Formula; Space group; Case; Theory; Result
trigonal AlMoN2 (aluminum molybdenum nitride); P-3m1; -; LDA; "density of states within about 0.2 eV of the Fermi level 0.288 states/eV per atom; mean Fermi velocity 6.171 10⁵ m/s"
BaSrZr2O6; Pmma; Pmma order with 67% unlike pairs; rigid-ion Morse (force field); "highest zone-centre vibration of the computed cell 950.3 cm⁻¹; energy relative to the Imm2 order -0.764 meV/atom"
CoPd2; C2/m; spins ferromagnetic; PBEsol; energy of formation 0.03 eV/atom
orthorhombic ZrNiSi3 (zirconium nickel silicide); Cmmm; P = 12 GPa; r2SCAN; "longest distance from Si to its first shell of neighbours 2.302 Å; change in volume -6.538 %"
monoclinic Cr6Al2GaB6 (chromium aluminum gallium boride); C2/m; (100) in-plane biaxial strain of +2%; PET-MAD-S 1.6 (machine-learned potential); volume 9.6 Å³/atom
SrMgZnF6; P312; +1% biaxial strain in the (0001) plane; DSH; computed band gap 11.85 eV
Sc4IrCoPd2; R-3m; -; vdW-DF2; computed band gap 0.00 eV
A15 Nb3Au; -; (111) in-plane biaxial strain of +3%; PBEsol+SOC; density of states within about 0.2 eV of the Fermi level 1.393 states/eV per atom